| compound | space group | system | method | remark | result |
|---|---|---|---|---|---|
| MnGa | R-3m, no. 166 | at a temperature of 300 K | DFT-r2SCAN | metallic, and in good metals electrons carry most of the heat; the lattice part leaves out scattering by electrons, so may be too high | lattice component of thermal conductivity (κl) 1.6 W/m·K; isotopically pure κph 1.6 W/m·K; κ_lat (grain size 100 nm) 1.3 W/m·K; lattice thermal diffusivity 0.60 mm²/s; isochoric heat capacity per unit volume 2.68 MJ/(m³ K); specific-heat-weighted anharmonic phonon linewidth in percent of frequency 2.4 |
| BaPdRhO6 | P312, no. 149 | - | DFT-r2SCAN | - | average on-site IFC (Ba) 72 N/m; average on-site IFC (Pd) 548 N/m; average on-site IFC (Rh) 579 N/m; average on-site IFC (O) 198 N/m |
| antiperovskite lithium oxybromide | Pm-3m, no. 221 | conduction-band electrons | r2SCAN with spin–orbit coupling | - | Seebeck coefficient at 600 K and a carrier concentration of 1e+18 cm⁻³ -592 uV/K; Seebeck coefficient at 600 K and a carrier concentration of 1e+19 cm⁻³ -395 uV/K; Seebeck coefficient at 600 K and a carrier concentration of 1e+20 cm⁻³ -207 uV/K; Seebeck coefficient at 600 K and a carrier concentration of 1e+21 cm⁻³ -74 uV/K |
| MgHg4S5 | P3m1, no. 156 | - | r2SCAN+rVV10 | without LO-TO splitting | ω_max(Γ) 377 cm^-1 |